PBEsol on HSE06 geometries run on rock-salt magnesium oxide, Co atom occupying a Mg lattice site, charge -1, spin 1, about Oh symmetry, nucleus: Co with 6 O at 2.21 Å, part of the defect and with the most spin (remark: not checked against measurements) finished: quadrupole coupling eQVzz/h of ⁵⁹Co = 0.00 MHz